Ba<sub>8</sub>Pt<sub>2</sub>Pd<sub>3</sub> (C2/m), neutral palladium vacancy defect (Vac<sub>Pd</sub>) (site 1 of 2), 26-site supercell, all Δμ = 0 relative to the elemental phases by PET-OMAD-S (machine-learned potential) => formation energy E<sub>f</sub> 0.45 eV